DFT results

r2SCAN+U run on orthorhombic sodium chromium fluoride (NaCrF6) (Pnma, no. 62) finished: net spin moment = 0.1 Bohr magnetons per atom
r2SCAN+U run on monoclinic chromium metaphosphate (Cc, no. 9) finished: net spin moment = 0.2 Bohr magnetons per atom